formula & symmetry & system & functional & remark & result \\
\hline
Au8In2SnPbSb4 & Cmmm & +1.5% shear strain between [100] and [010] & HSE06 & - & density of electronic states g(E) within roughly 0.4 eV on either side of the Fermi level 0.379 states/eV per atom; strain energy -0.053 meV/atom; shear stress component -0.052 GPa \\
ordered Mg0.25Zn0.75Se0.25Te0.75 & R3m & - & PBEsol & - & bulk modulus B 50 GPa \\
CaMn2Bi2 & P-3m1 & - & r²SCAN & not the ground state & computed bandgap energy 0.00 eV \\
CrFe5Al2 & I4/mmm & - & rVV10 & - & computed bandgap energy 0.00 eV \\